Simulation summary

When hexagonal CFKO3Sr (P-6m2, hexagonal) (+1% (11-20) biaxial strain) is calculated with DFT (PBE) (remark: without LO-TO splitting), the top optical phonon is 1401 cm⁻¹.